[DFT-HSE06] V_Si near the Al2O3/Si(001) interface, 8.6 Å into the Si from interface 2, the lower (001) face of Si against Al2O3, at a site bonded to 4 Si, Fermi level at the VBM of Si, against Si (remark: one site in one model; not checked against measurements): E^f (q = +1) = 4.07 eV, E^f (q = -1) = 4.93 eV
[RPBE//rev-vdW-DF2] CH3C/Rh(100) adsorption system (remark: the same calculation in rev-vdW-DF2 missed its lab check): formation energy with CH4(g) and H2(g) as reference states = 1.50 eV
[r²SCAN+rVV10//rev-vdW-DF2] atomic H adsorbed on Ir(111) precovered with 5.8 N per nm², 1.03 nm² cell (remark: the same calculation in rev-vdW-DF2 missed its lab check on clean surfaces): ΔEf (vs. H2(g)) = -0.59 eV, ΔE_ads relative to the clean surface (positive = weaker adsorption) = 0.03 eV
[HISS] germanium vacancy close to the interface between SiO2 and Si0.75Ge0.25(110) strained to the Si lattice constant, 2.8 Å into the Si0.75Ge0.25 from interface 1, at a site bonded to 4 Si, Fermi level at the VBM of Si0.75Ge0.25, against Ge (remark: one site in one model; not checked against measurements): E^f (q = -1) = 5.19 eV
[RPBE//rev-vdW-DF2] CH2CCHC(CH)O* on Al/Ru-terminated RuAl(110) (remark: the same calculation in rev-vdW-DF2 missed its lab check): E_form (ref. CH4(g), H2O(g), H2(g)) = 7.33 eV
[optB88-vdW//rev-vdW-DF2] HCOO on Ru(0001) with 11.8 preadsorbed F atoms per nm², 1.02 nm² cell (remark: the same calculation in rev-vdW-DF2 missed its lab check on clean surfaces): E_form (ref. H2O(g), CH4(g), H2(g)) = 1.56 eV, ΔE_ads relative to the clean surface (positive = weaker adsorption) = 1.03 eV
[r²SCAN+rVV10] an O vacancy near the interface of amorphous HfO2 on monolayer MoS2, 2.2 Å into the amorphous HfO2 from interface 2, at a site bonded to 3 Hf, Fermi level at the VBM of monolayer MoS2, against O2 molecules (remark: one site in one model; a lower structure may be missing; not checked against measurements): E^f (q = +2) = 0.19 eV
[DFT-r2SCAN] interstitial C near the interface of SiO2 on 4H-SiC(11-20), 6.3 Å into the 4H-SiC from interface 2, bonded to 1 C + 2 Si at charge +2, bonded to 1 C + 3 Si at charge -2, Fermi level at the VBM of 4H-SiC, against graphite (remark: one site in one model; not checked against measurements): E^f (q = +2) = 4.59 eV, E^f (q = +1) = 5.17 eV, E^f (q = 0) = 6.36 eV, E^f (q = -1) = 8.40 eV, E^f (q = -2) = 10.78 eV
[r²SCAN+rVV10//rev-vdW-DF2] atomic C adsorbed on Mo(321) precovered with 18.9 O per nm², 1.11 nm² cell (remark: the same calculation in rev-vdW-DF2 missed its lab check on clean surfaces; the surface itself rearranges; the layer rearranges into a higher form than its reference, and a lower one may exist; the layer has a lower arrangement that the search missed; may include a further rebuilding of the surface): formation energy with CH4(g) and H2(g) as reference states = 1.17 eV, ΔE_ads relative to the clean surface (positive = weaker adsorption) = 0.08 eV
[rev-vdW-DF2] atomic C adsorbed on Si-terminated HfSi(210) (axes b < c < a) (remark: this method missed its lab check; the surface itself rearranges): formation energy with CH4(g) and H2(g) as reference states = 2.07 eV
[DFT-r2SCAN] Ga vacancy near the pseudomorphic Al0.25Ga0.75N/GaN(0001) interface, 1.0 Å into the GaN from interface 1, the Ga face, (0001), of GaN against Al0.25Ga0.75N, at a site bonded to 4 N, Fermi level at the VBM of GaN, against α-Ga (remark: one site in one model; the defect moves or rebonds away from this site; not checked against measurements): E^f (q = +3) = 7.19 eV, E^f (q = +2) = 7.53 eV
[RPBE//rev-vdW-DF2] CH3C(C)NCCH2 adsorbate on Al/Cu-terminated η2-CuAl(001) slab (axes b < c < a) (remark: the same calculation in rev-vdW-DF2 missed its lab check): E_form (ref. CH4(g), NH3(g), H2(g)) = 7.70 eV